Simulation summary

Q: What does DFT (PBEsol) give for Zr at the [1-210](10-11) STGB in hcp Ru (tilt axis [1-210], boundary plane (10-11)) (one solute atom per 0.66 nm²) (remark: the same calculation in r2SCAN missed its lab check)?
A: The E_seg,min (from a bulk Ru substitutional site, negative if bound) is -0.61 eV.

Q: What does rev-vdW-DF2//r2SCAN+rVV10 give for the etch step (*Si)(*SiH)2Si(OH) + H2O(g) → (*SiH)2Si(OH)2 + *SiH (H2O breaking the Si-Si back bond) on hydrogen-terminated silicon (110) with one Si-H bond per top-layer atom (1.25 nm² cell) (remark: not checked against measurements)?
A: The reactant adsorption energy (negative if bound) is -0.38 eV and the reaction energy ΔE_r (product relative to isolated reactants) is -0.44 eV.

Q: What does rev-vdW-DF2 give for one Cr atom on suspended single-layer 1H-TaS2 containing one Ta vacancy (where it lands, in a periodic sheet of 47 atoms)?
A: The E_vac − E_F on the atom's side is 6.10 eV.

Q: What does RPBE give for a single W adatom at a square-microfacet (A-type) step on the Al(111) surface (remark: the same calculation in r2SCAN+rVV10 missed its lab check on barriers; the adatom is metastable, as it's lower once it enters or rearranges the surface; it may sink or react before it hops)?
A: The upper-terrace surface diffusion activation energy, hop mechanism is 0.178 eV and the E_d for hopping along the lower side of the step edge is 0.613 eV.

Task: estimate the DFT (PBEsol) result for wurtzite-structure AlN containing 8.33 at.% lithium and 16.7 at.% hafnium relative to total cations (stress-free, one quasi-random Al36Hf8Li4N48 cell, single domain) (remark: not checked against measurements).
Answer: e33 2.50 C/m2, e31 -0.65 C/m2, e15 -0.40 C/m2 and thin-film piezoelectric stress constant e31,f (clamped) -2.05 C/m2

Q: What does HSE06 ΔSCF on r2SCAN+rVV10 geometries give for a C atom (in C5HF6O2; bonded to H and 2 C) of reacted hexafluoroacetylacetone (enol) (split into C5HF6O2 (on Hf) and H (on O)) on hydroxylated m-HfO2(-111) slab with 2.3 singly coordinated and 2.3 bridge-bonded OH groups per nm² of surface (coverage 0.76 per nm²) (remark: its lab check passed, but had no case like this; other products may be lower)?
A: The C 1s XPS binding energy referred to the vacuum level of the surface before adsorption and calibrated to a single measured peak is 290.15 eV.

Q: What does DFT (PBEsol) give for tetragonal (P42/nmc) ZrO2 with Lu on 12.5% of the cation sites and compensating vacancies on 3.12% of the O sites (stress-free, one quasi-random Zr28Lu4O62 cell) (remark: not checked against measurements)?
A: The mean optical dielectric constant is 5.42.

Q: What does ωB97M-V/SMD//B3LYP-D4 give for Si–Ge bond cleavage by aqueous HF2⁻ in Si(OSiH3)2(GeH3)-GeH3 (a cluster model of SiGe beneath its native oxide) (3 further explicit waters, etchant at 1 mol/L, associative path) (remark: this method missed its lab check)?
A: The G_rel of the reactant complex (RC) at 25 °C, with the infinitely separated reactants set to zero is 31.4 kJ/mol, the ΔG_TS1 relative to the sum of the isolated reactants (Si–F bond making, T = 25 °C) is 43.9 kJ/mol, the relative free energy ΔG of the adduct IM1 at 25 °C (separated reactants taken as zero) is 30.0 kJ/mol, the ΔG of TS2 vs. separated reactants (Si–Ge cleavage, 25 °C) is 42.1 kJ/mol, the ΔG(separated reactants → Int2) at 25 °C, with the bond cleaved and a new substituent on the central atom is 18.9 kJ/mol and the free energy of the H-transfer transition state TS3 relative to the isolated reactants at 25 °C is 49.0 kJ/mol.

Q: What does r2SCAN ΔSCF on r2SCAN+rVV10 geometries give for an F atom (bonded to Ti of the surface) of reacted WF6 (split into F4W (on Si and Ti), F (on Si and Ti) and F (on Ti)) on clean C54 TiSi2(001) surface (coverage 0.64 per nm²) (remark: not checked against measurements; the thin slab distorts; the surface is metastable, as it has a lower form; other products may be lower)?
A: The ΔE_B(F 1s) relative to W-bonded F in WF6 gas with the surface's pre-adsorption work function added is -5.96 eV, the initial-state term of ΔE_B(F 1s) relative to F attached to W in WF6 gas, after adding the work function Φ of the adsorbate-free surface is -3.10 eV and the electronic relaxation part of the work-function-corrected fluorine 1s XPS shift vs. F attached to W in WF6 vapour (Φ of the adsorbate-free surface added) is -2.86 eV.

Task: estimate the HSE06 on r2SCAN geometries result for 4H-SiC (P63mc) with B on 1.56% of the C sites (7.6×10²⁰ cm⁻³) (periodic array of neutral dopants, site beside 4 Si (quasi-cubic), at the undoped r2SCAN lattice, site symmetry 3m, no spin-orbit coupling) (remark: not checked against measurements; another form is close in energy, and other methods may prefer it; its carriers are neither clearly free nor bound; the valence band edge is ill-defined).
Answer: calculated mean energy of the second-lowest minority-spin impurity band in the gap (above the valence band edge) 0.38 eV, calculated bottom of the second-lowest minority-spin impurity band in the gap (above the valence band edge) 0.36 eV, calculated top of the second-lowest minority-spin impurity band in the gap (above the valence band edge) 0.480 eV, filling of the second-lowest minority-spin impurity band in the gap 24 %, share on B of the second-lowest minority-spin impurity band in the gap 18 % and 2nd-lowest minority-spin in-gap IB weight on B's neighbors 18 %

Task: estimate the PBEsol ΔSCF on HSE06 geometries result for the mean line of the regular Ga atoms inside the GaN in a stack of GaN(1-100)–SiO2 interface structure (remark: one small model of the interface).
Answer: E_B(Ga 2p, solid, from GaN VBM) − E_B(Ga 2p, GaCl3 gas, from E_vac) -10.19 eV

Task: estimate the B2GP-PLYP-D3(BJ)//ωB97X-D3(BJ) result for the gas-phase dissociative ionization e⁻ + NbO(OH)2 → NbO(OH) + OH⁺ + 2 e⁻ (remark: not checked against measurements).
Answer: 0 K thermochemical threshold energy 18.31 eV

Q: What does PBE0-D3(BJ) give for the gas-phase reaction FeCpEt(CO)2 → FeCpEt(CO) + CO (remark: this method missed its lab check; a ground state's spin is unsure)?
A: The bond-breaking enthalpy at 298 K is 137.5 kJ/mol and the entropy change of the reaction at 298 K and 1 bar is 148 J/(mol K).

Q: What does r2SCAN+rVV10 with HSE06 band edges give for an interstitial Ti atom in InP (remark: a lower state may be missing; less sure for a partly filled d or f shell; an unsure finite-size correction)?
A: The (+2/+3) defect level above the top of the valence band is 0.49 eV and the (+2/+3) defect level below the bottom of the conduction band is 0.93 eV.

Task: estimate the LAK on r2SCAN geometries result for an O atom (bonded to 3 In and 1 Ga; 3.06 Å from the defect) at an O vacancy (charge 0; the missing O was bonded to 1 In, 1 Ga and 2 Zn; nearest metals Ga at 1.7 Å, Zn at 1.8 Å, Zn at 1.9 Å, In at 2.6 Å and Ga at 3.3 Å) in amorphous phase of In-Ga-Zn-O with 3:1:2 cation stoichiometry (remark: such values missed their lab check; a learned potential made the glass).
Answer: ¹⁷O quadrupole coupling C_Q (eQV_zz/h) 2.91 MHz

Task: estimate the scalar-relativistic PBE0 result for an isolated pair of neutral He and Xe atoms (lowest electronic state found, relative to the separate atoms) (remark: the same calculation in r2SCAN missed its lab check on noble gases' repulsion below 80 eV).
Answer: E_int at R = 0.35 Å 659.6 eV, E_int at R = 0.4 Å 479.3 eV, E_int at R = 0.45 Å 360.4 eV, E_int at R = 0.5 Å 277.8 eV, E_int at R = 0.6 Å 170.9 eV and E_int at R = 0.7 Å 107.8 eV

Task: estimate the DFT (PBEsol) result for an NbOI2-type monolayer of NbOCl2 (at +2% biaxial strain, in a form with the cell's two metals shifted opposite ways, on the polar form's lattice) (remark: not checked against measurements).
Answer: relative energy (polar phase set to zero) 13.38 meV per 8-atom cell

Q: What does ωB97M-V//PBE0-D3(BJ) give for the gas-phase reaction CH3CCC(CH3)O → CH3C(O)CCCH2 + H (remark: not checked against measurements)?
A: The reaction enthalpy at 298 K is 375.0 kJ/mol.

Task: estimate the r2SCAN+rVV10 result for a surface Ti atom (bonded to 5 N and H; 0.1 Å below the adsorbate-free surface's top heavy atom) beside intact adsorbed SiHMe3 on clean TiN(100) (coverage 0.86 per nm²).
Answer: shortest Ti-N bond distance 2.04 Å, longest Ti–N bond 2.13 Å and r(Ti-H) 2.07 Å

Q: What does ωB97X-D3(BJ) give for gaseous SbBr3⁻ (doublet, anion of: antimony tribromide)?
A: The shortest center-to-ligand Sb-Br distance is 2.510 Å, the longest Sb(center)–Br(ligand) distance is 2.732 Å, the minimum bond angle θ(Br–Sb–Br) is 91 deg and the largest bromine–antimony–bromine bond angle is 178 deg.

Q: What does HSE06 on r2SCAN geometries give for a Zn atom (neighbours O at 1.91, 1.99 and 2.06 Å; nearest metal Zn at 2.87 Å; 1.91 Å from the defect) at an O vacancy (charge +1; the missing O was bonded to 4 Zn; nearest metals Zn at 1.9 Å, Zn at 1.9 Å, Zn at 2.1 Å, Zn at 2.8 Å and Ga at 3.3 Å) in a-Ga-Zn-O (cation ratio Ga:Zn = 1:1) (remark: a learned potential made the glass; this form is never the stable one in HSE06)?
A: The s contribution to the local spin moment in the PAW sphere is 0.045 electrons, the p component of the local spin magnetization in the PAW sphere is 0.033 electrons and the d spin density integrated over the atom's PAW sphere is 0.011 electrons.

Q: What does LAK on r2SCAN geometries give for an O atom (bonded to 2 In and 1 Ga; to 3 In without the defect; 3.06 Å from the defect) at an O vacancy holding one H (charge -1; as H on metal; the missing O was bonded to 2 In, 1 Ga and 1 Zn; nearest metals Ga at 1.8 Å, Zn at 1.9 Å, In at 2.3 Å, In at 3.5 Å and In at 3.6 Å) in non-crystalline InGaZnO4 formed by cooling at 270 kelvin per picosecond (remark: such values missed their lab check; a learned potential made the glass; metals trap two of the electrons, and in HSE06 such forms are almost never as stable as charge +1; includes a lasting rearrangement of the glass)?
A: The ¹⁷O quadrupole coupling C_Q (eQV_zz/h) is 3.42 MHz.

Q: What does HSE06 hybrid DFT give for an interstitial Ag atom in B-Ta2O5 (remark: a lower state may be missing; this method missed its lab check)?
A: The lowest value of q among the stable charge states is 0.00 e.

Q: What does PBEsol ΔSCF on HSE06 geometries give for an O atom (bonded to 3 Al at 1.71 to 1.85 Å; 5.3 Å into the amorphous Al2O3 from the interface) in a stack of In0.5Ga0.5As(110)–Al2O3 interface structure (remark: atoms' shifts narrowly missed their lab check; one small model of the interface; the alloy is an ordered stand-in)?
A: The core-level shift (CLS) of O 1s from its mean binding energy at interior sites of the amorphous Al2O3 is -0.07 eV, the initial-state (IS) term of the O 1s core-level shift (CLS) with the mean line inside the amorphous Al2O3 taken as zero is -0.06 eV and the total minus initial-state O 1s core-level shift (both relative to the mean line inside the amorphous Al2O3) is -0.01 eV.